First-principles data

monoclinic In6AsPS4 [C2/m, no. 12] by DFT (PBEsol) → bulk modulus 72 GPa
rhombohedral CrNiO3 [R-3, no. 148] by CHGNet 0.3.0 (machine-learned potential) → bulk modulus 129 GPa
Ba2Ag2Cd2S5 [C2/m] by PET-OMAD-S+D3(BJ) (machine-learned potential) → bulk modulus 52 GPa
tetragonal Ir2InGa [P4/mmm, no. 123] by DFT (PBEsol) → bulk modulus 219 GPa
tetragonal MgAg2SiS4 [I-42m, no. 121] by SevenNet-l3i5 (machine-learned potential) → bulk modulus 57 GPa
cubic MgS2 [Pa-3, no. 205] by DFT (PBEsol) → bulk modulus 66 GPa
orthorhombic LaIrPt [Imma, no. 74] by DFT (PBEsol) → bulk modulus 181 GPa
rhombohedral BaPdZn2 [R-3m, no. 166] by HSE12s+SOC → bulk modulus 46 GPa
Cu2HgSnTe4 [I-42m] by DFT (PBEsol) → bulk modulus 51 GPa
monoclinic RhPt5 [C2/m, no. 12] by hybrid DFT (HSE06) → bulk modulus 277 GPa
SOD-magnesium oxide by DFT (r2SCAN) → bulk modulus 105 GPa [observed: MgO (periclase, Fm-3m): bulk modulus 160 GPa (single crystal, 298 K, adiabatic)]
trigonal SnGe8Si3 [P3m1, no. 156] by DFT (PBEsol) → bulk modulus 69 GPa
Ga7P3As3Sb [R3m] by GFN1-xTB (tight binding) → bulk modulus 61 GPa
La3YSe4 [Pm-3m] by DFT (PBEsol) → bulk modulus 80 GPa
Hf2Co3Al [Cmmm] by DFT (PBEsol) → bulk modulus 171 GPa
trigonal Ti2PtAl3 [P3m1, no. 156] by PET-OMat-S (machine-learned potential) → bulk modulus 111 GPa
rhombohedral AgLi4NBr2 [R-3m, no. 166] by PBE0-1/3 → bulk modulus 41 GPa
tetragonal Hg2SnGeAs4 [I-42m, no. 121] by PET-MAD-S 1.6 (machine-learned potential) → bulk modulus 60 GPa
Ca4Au4AsP3 [Imm2] by DFT (r2SCAN) → bulk modulus 75 GPa
tetragonal Zr3Ni2Ga [P4/mmm, no. 123] by PET-OMat-S (machine-learned potential) → bulk modulus 119 GPa
tetragonal Ti2TaPd [P4/mmm, no. 123] by DFT (PBEsol) → bulk modulus 166 GPa
cubic MgScPdSn [F-43m, no. 216] by PET-OMAD-S (machine-learned potential) → bulk modulus 84 GPa
monoclinic Mg6SeSTe4 [C2/m, no. 12] by DFT (PBEsol) → bulk modulus 55 GPa
trigonal Sn2NiF6 [P-3, no. 147] by rVV10 → bulk modulus 43 GPa
monoclinic HfTaW4C4 [P2/m, no. 10] by DFT (PBEsol) → bulk modulus 327 GPa
Ta2RhRu [P4/mmm] by hybrid DFT (HSE06) → bulk modulus 265 GPa
CaAu4ZnIn [I-4m2] by SevenNet-l3i5 (machine-learned potential) → bulk modulus 85 GPa
monoclinic CuAl2Se3Br [Cm, no. 8] by DFT (PBEsol) → bulk modulus 37 GPa
RbCs4AuP2 [R-3m] by DFT (PBEsol) → bulk modulus 18 GPa
tetragonal ZrTa2W [P4/mmm, no. 123] by EAM (force field) → bulk modulus 190 GPa
cubic ruthenium diselenide by DFT (r2SCAN) → bulk modulus 150 GPa
tetragonal Li2AgPS4 [I-42m, no. 121] by MACE-MPA-0 (machine-learned potential) → bulk modulus 32 GPa